First-principles data

amorphous mixed oxide of indium, gallium and zinc in the atomic proportions 10:1:1, H atom (neighbours In at 1.87 Å (which has 5 O), In at 2.20 Å (5 O); nearest O at 2.52 and 2.65 Å) at interstitial H (charge -1; as H on metal; nearest metals In at 1.9 Å, In at 2.2 Å, Ga at 2.9 Å, Zn at 2.9 Å and In at 3.1 Å); HSE06 on r²SCAN geometries (remark: such values missed their lab check, which had only other elements; a learned potential made the glass; usually not the lowest form at this charge); nuclear quadrupole coupling constant C_Q of ²H 0.031 MHz; EFG tensor asymmetry 0.78
regular Si-O bond near the a-Y₂O₃/a-SiO₂ interface, 0.7 Å into the amorphous SiO2 from interface 1, total charge 0, reaction: among the atoms of Si-O + a free H atom, a step that breaks Y-O, Y-O and Si-O and forms Y-O, Y-O, Y-O and O-H; r²SCAN + harmonic transition-state theory (remark: one path at one site in one model; a more direct path may be much lower; an end point may not be fully relaxed; may include a change elsewhere in the stack; only H's modes are counted; no tunnelling; not checked against measurements); KIE (k_H/k_D) of the forward reaction at 125 °C 1.3; KIE (k_H/k_D) of the forward reaction at 400 °C 1.4; KIE (k_H/k_D) of the reverse reaction at 125 °C 7.3; KIE (k_H/k_D) of the reverse reaction at 400 °C 3.2
perovskite cell of 8 SrTiO₃ units with 2 of its strontium atoms replaced by lead, single quasirandom supercell, fully relaxed at zero pressure, Pm phase, pseudocubic lattice parameters a ≤ b ≤ c; DFT (LDA) (remark: the same calculation in r2SCAN+rVV10 missed its lab check; the cell is polar, so this may be a frozen ferroelectric's response; omits the quantum motion that keeps real SrTiO3 non-polar); soft TO mode frequency for E ∥ a 30 1/cm; soft-mode wavenumber along b 47 1/cm; soft-mode wavenumber along c 47 1/cm; soft-mode share of the a-axis lattice permittivity 0.62; relative weight of the soft mode in the phonon part of the permittivity (E ∥ b) 0.21; relative contribution of the soft mode to the lattice dielectric constant along c 0.13
Mg substituting for Sc at the Σ5 (310)[001] symmetric tilt grain boundary in L12 Al3Sc, substituting for Sc 2.2 Å from the boundary plane, one solute atom per 1.06 nm²; DFT (r2SCAN) (remark: not checked against measurements); energy of the segregated solute minus that of the solute on a substitutional site in bulk Al₃Sc -0.44 eV
near-interface Si dangling bond (three N neighbours) with an extra H, Si₃N₄ on polar-face Al₀.₂₅Ga₀.₇₅N, 1.0 Å into amorphous Si₃N₄ from interface 2 (N face, (000-1), of Al₀.₂₅Ga₀.₇₅N); hybrid DFT (HSE06) (remark: one site in one model; shallow levels aren't counted; a lower structure may be missing; a form with H as a separate proton is probably lower); stable charge state across the Al₀.₂₅Ga₀.₇₅N band gap 0.00 e
conversion of surface-bound HCOOH to surface-bound CHOH and one O adatom on Rh(111) with acac preadsorbed at an areal density of 1.9 nm⁻², 1.57 nm² cell, acac: acetylacetonate; harmonic transition-state theory on rev-vdW-DF2 (remark: this method missed its lab check on clean surfaces' barriers; the barrier may be too high, as the path starts above the reactants' lowest state); log10 of the forward rate constant in s⁻¹ at 200 °C 0.9; log10 of the forward rate constant in s⁻¹ at 300 °C 2.9; log10 of the forward rate constant in s⁻¹ at 400 °C 4.3; log10(k_rev/s⁻¹) at 300 °C, per site at unit coverages 5.3; decadic logarithm of the reactive sticking coefficient at 300 °C in the absence of blocking by the layer -7.2
amorphous gallium-zinc oxide (2:1 Ga:Zn), O atom (bonded to 2 Ga and 1 Zn; 3.58 Å from the defect) at interstitial H (charge +1; as a hydroxyl; nearest metals Ga at 2.4 Å, Ga at 2.6 Å, Zn at 2.6 Å, Ga at 2.6 Å and Zn at 3.2 Å); HSE06 on r²SCAN geometries (remark: such values missed their lab check; a learned potential made the glass); C_Q(¹⁷O) 5.28 MHz
amorphous In-Zn oxide (In:Zn = 2:1), O atom (bonded to 1 In and 2 Zn; 3.71 Å from the defect) at interstitial H (charge -1; as a hydroxyl; nearest metals Zn at 2.4 Å, In at 2.8 Å, In at 2.9 Å, In at 3.0 Å and In at 3.1 Å); LAK on r²SCAN geometries (remark: such values missed their lab check; a learned potential made the glass; metals trap two of the electrons, and in HSE06 such forms are almost never as stable as charge +1; the sign means little, as η is near 1); C_Q(¹⁷O) 1.81 MHz